Computed values

1. HfZrAuIn (space group P4mm, tetragonal): r2SCAN meta-GGA mean Bader charge (Hf) 1.17 e, mean Bader charge (Zr) 1.13 e, mean Bader charge (Au) -1.45 e, mean Bader charge (In) -0.86 e
2. YAgTe2 (space group C2, monoclinic): r2SCAN+rVV10 band centre from the valence band top (filled shells, Te 5p) -2.59 eV
3. Ag6Si2O7 (space group C2/m, monoclinic): r2SCAN + SOC valence spin splitting 0.00 meV, valence spin splitting coefficient α 0.00 eV Å, conduction spin splitting 0.00 meV, conduction spin splitting coefficient α 0.00 eV Å
4. HfAlSi (space group Cmcm, orthorhombic): r2SCAN meta-GGA wavelength (dip in reflectance) 660 nm, reflectance (dip in reflectance) 46 %
5. Ba4SrSb3O12 (space group Im-3m, cubic): r2SCAN meta-GGA volume 15.3 Å³/atom
6. GdPd2Ge2 (space group I4/mmm, tetragonal): r2SCAN meta-GGA mean Bader basin volume (Gd) 18.0 Å³, mean Bader basin volume (Pd) 19.0 Å³, mean Bader basin volume (Ge) 17.9 Å³
7. Tl2HfSb2O6 (space group C2/m, monoclinic): r2SCAN+rVV10 mean electron effective mass 0.39 m_e
8. BaRuGa2Al (space group P4/mmm, tetragonal): r2SCAN meta-GGA quadrupole coupling size (Ru) 4.58 MHz, highest NQR line (Ru) 1.38 MHz, field gradient Vzz (Ga) -19.9 ×10²¹ V/m², field gradient's asymmetry (Ga) 0.10, quadrupole coupling size (Ga) 82.2 MHz, highest NQR line (Ga) 41.2 MHz
9. C9H10O4 (space group P21, monoclinic): r2SCAN+rVV10 electrons per atom (filled shells, C 2p) 2.6, band centre from the valence band top (filled shells, C 2p) -5.26 eV, electrons per atom (filled shells, H 1s) 0.6, band centre from the valence band top (filled shells, H 1s) -5.95 eV, electrons per atom (filled shells, O 2p) 4.5, band centre from the valence band top (filled shells, O 2p) -4.94 eV
10. TlY(SO4)2 (space group C2/m, monoclinic): r2SCAN meta-GGA theoretical band gap 5.83 eV
11. KTl2VSe4 (space group I-42m, tetragonal): r2SCAN+rVV10 theoretical least direct gap 1.64 eV, theoretical band gap with spin-orbit coupling 1.61 eV
12. Rb3YPu2S6 (space group C2/m, monoclinic): HSE06 hybrid DFT theoretical band gap 2.65 eV
13. SrNiGa4 (space group Cmcm, orthorhombic): r2SCAN meta-GGA resistivity times mean free path along worst axis 24.1 ×10⁻¹⁶ Ω m²
14. Sc4MgCo3 (space group P4/mmm, tetragonal): r2SCAN meta-GGA mean Bader charge (Sc) 1.35 e, mean Bader charge (Mg) -0.03 e, mean Bader charge (Co) -1.79 e
15. Rh3IrZn2 (space group P4/mmm): r2SCAN meta-GGA elastic constant (C11) 384 GPa, elastic constant (C12) 125 GPa, elastic constant (C13) 203 GPa, elastic constant (C33) 228 GPa, elastic constant (C44) 141 GPa, elastic constant (C66) 110 GPa
16. Bi3AlSb2O11 (space group Pc, monoclinic): r2SCAN meta-GGA electron density of states mass 3.5 m_e, effective density of conduction states at 300 K 1.6e+20 per cm³, distance to the next conduction band 0.00 eV, hole mass 6.4 m_e, hole density of states mass 5.4 m_e, effective density of valence states at 300 K 3.2e+20 per cm³